Calculated properties

bixbyite In2O3 (Ia-3), Ag on In's site, charge +1, spin 1/2, on the In site with 6 O at a mean 2.18 Å, about Ci symmetry, nucleus: O with 1 Ag at 2.04 Å and 3 In at 2.21 to 2.26 Å, 2.04 Å from the atom with the most spin, mean of 4 alike by r2SCAN on HSE06 geometries (remark: in a test radical the isotropic part was over 25% off the all-electron value) -> isotropic ¹⁷O HFCC -11.7 MHz, anisotropic ¹⁷O hyperfine coupling constant b (A∥ = a + 2b) -6.21 MHz
monoclinic ZrO2, complex of Mg at the Zr position and Nb at the Zr position (MgZr–NbZr), charge -2, spin 1/2, about C1 symmetry, nucleus: O with 3 Zr at 2.15 to 2.26 Å and 1 Nb at 2.21 Å, 2.21 Å from the atom with the most spin by HSE06 -> isotropic ¹⁷O HFCC 1.32 MHz, anisotropic ¹⁷O hyperfine coupling constant b (A∥ = a + 2b) -2.82 MHz, e²qQ/h for ¹⁷O -0.91 MHz, asymmetry parameter η 0.50, atomic spin population (Voronoi partitioning) 0.027 electrons, spin-up minus spin-down p occupation in the atom's PAW sphere 0.005 electrons